HSE06 gives hexagonal LiGeP [P6_3mc] a computed E_gap of 0.66 eV.

r2SCAN+U gives Rb2CoPdF6 [Fm-3m] a mass per unit volume of 4.95 g/cm³.